Computed values

## gas-phase reaction between BBr3 and SiCl3 yielding BBr2 and SiBrCl3 by abstraction
transition-state theory with Eckart tunneling on CCSD(T)//ωB97X-D3(BJ) results
remark: this method's rates of abstraction were about tenfold off measurements; its basis overbinds saddles with such heavy atoms, so the barrier is probably too low
log10 of the rate constant in cm³ molecule⁻¹ s⁻¹ (100 °C, high-pressure limit): -22.0
log10 of the rate constant in cm³ molecule⁻¹ s⁻¹ (200 °C, high-pressure limit): -20.6
log10 of the rate constant in cm³ molecule⁻¹ s⁻¹ (300 °C, high-pressure limit): -19.6
log10 of the rate constant in cm³ molecule⁻¹ s⁻¹ (400 °C, high-pressure limit): -18.9

## wurtzite-type GaN with lutetium substituted on 33.3% of the cation sites, stress-free, one quasi-random Ga32Lu16N48 cell
r²SCAN results
remark: not checked against measurements
lattice constant a: 3.365 Å
lattice constant c: 5.280 Å

## hydroxylated m-HfO2(-111) slab with 2.3 singly coordinated and 2.3 bridge-bonded OH groups per nm² of surface, O atom (in C2H6HfO2; bonded to C and Hf) of the adsorbed product of the step O-H* + O-Hf(OMe)3* → (O)2Hf(OMe)2* + MeOH (earlier: Hf(OMe)4 monomer binds at O-H and loses OMe as MeOH), coverage 0.76 per nm²
r2SCAN on r2SCAN+rVV10 geometries results
remark: the product may have lower forms
Bader charge of O (ground state): -1.24 e
Bader charge of O (with the core hole, counting its charge): -0.70 e
adsorbate's gain of Bader electrons with the core hole (which overstates the charge transfer): 0.25

## NH2/NH-terminated amorphous Si3N4 (4.3 NH2/nm², 4.3 NH/nm²), butanal adsorbed, 1.16 nm² cell
transition-state theory on HSE06-D3(BJ)//r2SCAN+rVV10 results
remark: not checked against measurements; one patch of a glass that a learned potential made; the slab has a lower form
Arrhenius activation energy of molecular desorption (250 °C): 0.62 eV
log10 of the rate constant of molecular desorption in s⁻¹ (150 °C): 9.5
log10 of the rate constant of molecular desorption in s⁻¹ (250 °C): 11.0
log10 of the rate constant of molecular desorption in s⁻¹ (350 °C): 11.9
log10 of the rate constant of molecular desorption in s⁻¹ (450 °C): 12.6

## isolated Li⁰–Be⁰ atom pair, lowest electronic state found, head-on collision, by centre-of-mass energy
scalar-relativistic MP2 results
remark: not checked against measurements
distance of closest approach (at 1 eV): 1.797 Å
distance of closest approach (at 3 eV): 1.448 Å
distance of closest approach (at 10 eV): 0.949 Å
distance of closest approach (at 30 eV): 0.626 Å
distance of closest approach (at 100 eV): 0.3986 Å
distance of closest approach (at 300 eV): 0.2316 Å

## cyclo[C(CH2CH3)(SiH2)CHCHCHCH] adsorbed on Si-terminated IrSi(011) (axes b < a < c)
optB88-vdW//rev-vdW-DF2 results
remark: the same calculation in rev-vdW-DF2 missed its lab check
formation energy (against CH4(g), SiH4(g) and H2(g)): 4.60 eV

## RuI2⁻ formation from gaseous RuI2(CO) by electron-induced dipolar dissociation with loss of CO⁺
B2GP-PLYP-D3(BJ)//ωB97X-D3(BJ) results
remark: not checked against measurements
thermochemical threshold energy at 0 K: 12.79 eV

## a-In–Ga–Zn–O with cation ratio In:Ga:Zn = 1:1:2, H atom (neighbours In at 2.19 Å (which has 5 O); nearest O at 2.55 and 2.68 Å; H at 0.787 Å) at an O vacancy holding two H (charge +1; as H2; the missing O was bonded to 2 In and 2 Zn; nearest metals In at 2.1 Å, Zn at 2.3 Å, In at 2.6 Å, Zn at 3.0 Å and Ga at 3.4 Å)
r²SCAN results
remark: not checked against measurements; a learned potential made the glass; it may ionize in a larger cell; this form is never the stable one in HSE06
isotropic ¹H hyperfine coupling: -19.5 MHz
principal ¹H hyperfine value (smallest in size): 5.6 MHz
principal ¹H hyperfine value (middle in size): -31.4 MHz
principal ¹H hyperfine value (largest in size): -32.8 MHz

## Mo(110), with half a layer of O in threefold hollows (2×1), S atom (in CH3S; bonded to C, and to 3 Mo of the surface) of reacted MeSH (split into CH3S (on Mo) and H (on Mo)), coverage 0.89 per nm²
r2SCAN on r2SCAN+rVV10 geometries results
remark: other products may be lower
Bader charge of S (ground state): -0.47 e
Bader charge of S (with the core hole, counting its charge): -0.39 e
adsorbate's gain of Bader electrons with the core hole (which overstates the charge transfer): 0.77

## gas-phase dissociative electron attachment e⁻ + InMeI → InI + CH3⁻
CCSD(T)//ωB97X-D3(BJ) results
remark: not checked against measurements
thermochemical threshold energy at 0 K: 0.56 eV

## reaction Al(CH3CH(CH2)CH3)2(iPr-amd)* → Al(CH3CH(CH2)CH3)2* + iPr-amd* on Al/Co-terminated CoAl(110), iPr-amd: N,N'-diisopropylacetamidinate
RPBE//rev-vdW-DF2 results
energy of the transition state relative to the gas-phase reactant: 1.92 eV

## Σ41 (910)[001] symmetric tilt grain boundary in fcc Ir
r²SCAN results
remark: not checked against measurements
work of separation: 4.68 J/m²

## a-In–Ga–Zn–O with cation ratio In:Ga:Zn = 1:2:1, O atom (bonded to 1 In, 2 Ga and 1 Zn at 1.96 to 2.17 Å), defect-free, quenched sample 1
HSE06 on r2SCAN geometries results
remark: such values missed their lab check; a learned potential made the glass
quadrupole coupling C_Q of ¹⁷O: 1.76 MHz

## gaseous AlMe(nBu), name: butyl(methyl)aluminium
ωB97M-V//ωB97X-D3(BJ) results
Al 3p share of the extra electron's orbital in the relaxed anion: 38 %
Al 3s share of the extra electron's orbital in the relaxed anion: 32 %
C 2p share of the extra electron's orbital in the relaxed anion: 12 %
H 1s share of the extra electron's orbital in the relaxed anion: 6 %
C 2s share of the extra electron's orbital in the relaxed anion: 4 %
share of the extra electron's orbital in the relaxed anion that lies outside the free atoms' occupied shells: 9 %

## uncovered (111) face of rhodium, surface Rh atom (bonded to H and 9 Rh, and to P of the adsorbate; 0.1 Å above the adsorbate-free surface's top heavy atom; one of 2 alike) beside reacted PH3 (split into HP (on Rh) and 2 × H (on Rh)), coverage 1.01 per nm²
r2SCAN on r2SCAN+rVV10 geometries results
remark: other products may be lower
Bader charge of Rh (ground state): -0.06 e
Bader charge of Rh (with the core hole, counting its charge): -0.17 e

## Si(111) surface covered with adsorbed chlorine, reaction H2(g) + Cl* → H* + HCl(g) (exchange with a surface group; the two bonds swap partners) at a surface Si atom, 1.15 nm² cell
transition-state theory on HSE06-D3(BJ)//r2SCAN+rVV10 with a CCSD(T) cluster correction results
remark: not checked against measurements; a higher saddle may lie on the way
log10 of the rate of crossing the barrier in s⁻¹ (from the gas at 1 Torr, per free site, 400 °C): -15.0
log10 of the rate of crossing the barrier in s⁻¹ (from the gas at 1 Torr, per free site, 600 °C): -10.6
log10 of the rate of crossing the barrier in s⁻¹ (from the gas at 1 Torr, per free site, 800 °C): -7.9
log10 of the rate of crossing the barrier in s⁻¹ (from the gas at 1 Torr, per free site, 1000 °C): -6.0